When IrAsTe (P21/c) is calculated with PET-OMAD-S (machine-learned potential), the volume is 20.5 Å³/atom.
We ran HSE06 hybrid DFT on ordered In0.5Ga0.5P (P4/mmm) and found that its calculated band gap is 0.00 eV. Experiment gives In0.5Ga0.5P (phase not stated) a band gap of 1.86 eV (lattice-matched to GaAs; varies with ordering).
We ran GGA-PBEsol on Na substituting for Rb in RbUO3 (Pm-3m) (1 in 8) and found that its lattice constant a is 4.304 Å, its mean distance from the doped site to its 12 nearest neighbours is 3.013 Å and its change in volume per atom is -0.488 %.
When In2Al5As5Sb2 (Cm) is calculated with r2SCAN meta-GGA, the lattice constant a is 7.278 Å, the lattice constant b is 4.202 Å and the lattice constant c is 24.13 Å.
When a (110) slab of L10 PtHg (8.4 Å thick film) is calculated with r2SCAN meta-GGA, the density of states within about 0.2 eV of the Fermi level is 0.349 states/eV per atom.
When an Ir_Cu center in chalcopyrite CuAlSe2 (1 out of 10) is calculated with r2SCAN meta-GGA, the lattice constant a is 5.616 Å, the lattice constant c is 11.00 Å, the mean distance from the doped site to its 4 nearest neighbours is 2.488 Å and the change in volume per atom is 0.354 %.
We ran r2SCAN meta-GGA on a neutral Al vacancy in Sr5Ga2Al3Sn (P-6m2) (33-atom cell) and found that its density of states within about 0.4 eV of the Fermi level is 0.321 states/eV per atom.
When CoGa2 (I4/mmm) is calculated with HSE06 hybrid DFT (remark: doubtful: it includes the strain energy of another functional's geometry), the energy of formation is -0.01 eV/atom.
When BaSrSi (F-43m) is calculated with r²SCAN-L, the calculated band gap is 0.28 eV.
When a sheet of In2Sb4Se4Te5 (Cm) (1 layer thick) is calculated with r²SCAN+D3(BJ), the calculated band gap is 0.59 eV.
We ran HSE06 hybrid DFT on Sr2MgV2O8 (R-3m) (remark: doubtful: the cell and its end members may not have kept one structure) and found that its energy of mixing from Sr3V2O8 and Mg3V2O8 in the R-3m structure is 101 meV/atom.
When Au2AgAl (P4/mmm) is calculated with AM05, the density of states within about 0.2 eV of the Fermi level is 0.259 states/eV per atom.
We ran GGA-PBEsol on an Au_Cu center in stannite Cu2ZnSnSe4 (1 out of 8) and found that its calculated widest gap near the Fermi level is 0.218 eV and its calculated gap between filled and empty levels is 0.000 eV. As measured, undoped Cu2ZnSnSe4 (I-4) has a band gap of 1.0 eV (direct).
When InTeS2 (R-3m) is calculated with r²SCAN+D3(BJ), the density of states within about 0.2 eV of the Fermi level is 0.329 states/eV per atom and the mean Fermi velocity is 5.575 10⁵ m/s.
We ran GGA-PBEsol on Pt5Zn3 (Cmmm) and found that its bulk modulus is 222 GPa.
When a sheet of SnS2 (R-3m) (number of layers: 2) is calculated with HSE06+D3, the cleavage energy is 0.22 J/m2.
When Ag2Zn2InGa (Pm) is calculated with DFT-LDA (remark: doubtful: it includes the strain energy of another functional's geometry), the energy of mixing from AgZnGa and AgZnIn in the P3m1 structure is 4.518 meV/atom.
When the (110) surface of MnPt2Al (P4/mmm) (8.0 Å film) is calculated with PBEsol+DMFT (remark: not the ground state), the largest lasting moment of a d shell in the paramagnet is 4.166 μB and the largest instantaneous moment of a d shell is 4.232 μB.
We ran MACE-MPA-0 (machine-learned potential) on FePt4Ni4 (I4/mmm) and found that its bulk modulus is 226 GPa.
We ran r2SCAN meta-GGA on CdAlBiTe (R3m) and found that its calculated band gap is 0.37 eV.
We ran r2SCAN meta-GGA on a N_O center (site 7 of 8) in SiO2 (P1) (1 out of 16) and found that its net spin moment of the cell is 1 μB and its largest spin moment on one atom is 0.582 μB.
We ran r2SCAN meta-GGA on AlGaGeO5 (Cmc21) and found that its mean distance from Al to its 6 nearest neighbours is 1.933 Å.
When BaCaPt (P4/nmm) is calculated with GGA-PBEsol (remark: doubtful), the density of states within about 0.2 eV of the Fermi level is 0.477 states/eV per atom.
When a V_Ag^× center (site 1 of 3) in Ag5Al (Cmmm) (36 atoms/cell) is calculated with HSE06 hybrid DFT (remark: doubtful), the density of states within about 0.4 eV of the Fermi level is 0.265 states/eV per atom.
We ran r²SCAN-L on Li4IrO5 (I4/m) and found that its density of states within about 0.2 eV of the Fermi level is 0.529 states/eV per atom.
When a (11-20) film of AgZnGa (about 9 Å thick, with Li for the outermost Ag) is calculated with r2SCAN meta-GGA, the density of states within about 0.2 eV of the Fermi level is 0.300 states/eV per atom.
When Ti2NbGe6 (C222) is calculated with vdW-DF2, the density of states within about 0.2 eV of the Fermi level is 0.366 states/eV per atom.
We ran GGA-PBEsol on Al2GeSe (I-42d) and found that its elastic constant C13 is 45.66 GPa, its elastic constant C33 is 91.41 GPa, its elastic constant C44 is 38.90 GPa, its Poisson's ratio (Hill average) is 0.284, its longitudinal speed of sound in a polycrystal is 5.303 km/s and its transverse speed of sound in a polycrystal is 2.912 km/s.
We ran LAK on KBaSb (F-43m) (remark: doubtful: it includes the strain energy of another functional's geometry) and found that its energy of formation is -0.90 eV/atom.
When PbO2 (Pnma) is calculated with optB86b-vdW, the density of states within about 0.4 eV of the Fermi level is 0.571 states/eV per atom.
When a (100) slab of stannite Cu2HgGeS4 (I-42m) (5.5 Å thick film) is calculated with r2SCAN meta-GGA, the surface energy is 0.63 J/m2.
We ran GGA-PBEsol on an Al_Hg center (site 2 of 2) in MgHgCdTe3 (P3m1) (1 out of 6) (remark: doubtful) and found that its net spin moment of the cell is 0.368 μB and its largest spin moment on one atom is 0.038 μB.